At the hybrid DFT (HSE06) level, RbBS2 (R-3c) shows a computed least direct gap of 3.86 eV. At the r²SCAN+U fit to orders, Monte Carlo level, perovskite VKF3 (Pm-3m) (transition: Néel) shows a Néel temperature by the fit to orders of 101 K. Measurements on it find a Néel temperature of 120 K (perovskite). According to a learned potential, quasi-harmonic to first order, on a structure that the potential relaxed and DFT didn't, Al3PtNi (P-3m1) has a mean linear thermal expansion at 300 K by a learned potential of 9.6 10⁻⁶/K, a mean linear thermal expansion from 300 to 1000 K by a learned potential of 10.4 10⁻⁶/K, a mean Grüneisen parameter at 300 K by a learned potential of 1.73, a thermal pressure coefficient at 300 K by a learned potential of 4.33 MPa/K, a thermal expansion along a at 300 K by a learned potential of 10.6 10⁻⁶/K and a thermal expansion along b at 300 K by a learned potential of 10.6 10⁻⁶/K. At the vdW-DF-cx level, NaGeBr3 (R-3) shows a density of 3.71 g/cm³ and an energy above competing phases of 25 meV/atom.